Calculated properties

## As2 Ga4 P1 Sb1 in #6, neutral Sb vacancy, calculated in a cell of 32 atoms
DFT-LDA results
remark: doubtful
net spin moment of the cell: 0.323 μB
largest spin moment on one atom: 0.096 μB

## Bi2 K1 Rb1 Sn2 in #156, neutral Bi vacancy (site 1 of 2), calculated in a cell of 24 atoms
r2SCAN+rVV10 results
remark: doubtful
net spin moment of the cell: 1.042 μB

## Ge1 Mg2 O4 in #74, Ge-site Ga, substitution level 1/4
r2SCAN+D3(BJ) results
net spin moment of the cell: 1 μB
largest spin moment on one atom: 0.166 μB

## β-Sr2SiO4 in #14, Sr-site Ru (17-fold site), substitution level 1/8
optB86b-vdW results
remark: doubtful: the run may have ended in a false, metastable or unconverged electronic or spin state
net spin moment of the cell: 2.03 μB
largest spin moment on one atom: 1.635 μB

## N8 Sc7 Y1 in #123, N-site C (site 3 of 5), C doping level: 6.25%
HSE06 hybrid DFT results
remark: doubtful
net spin moment of the cell: 0.333 μB
largest spin moment on one atom: 0.158 μB

## B1 Mg3 N3 in #123, N-site C (6-fold site), substitution level 1/24
BLYP results
net spin moment of the cell: 1 μB
largest spin moment on one atom: 0.259 μB

## Li3LuBr6 in C2, neutral Br vacancy (site 2 of 3), 30-atom cell
vdW-DF-cx results
net spin moment of the cell: 1 μB
largest spin moment on one atom: 0.478 μB

## Cd1 Cs1 La1 Te3 in #63, neutral La antisite on the Cd site, calculated in a cell of 36 atoms
r2SCAN+rVV10 results
net spin moment of the cell: 1 μB
largest spin moment on one atom: 0.243 μB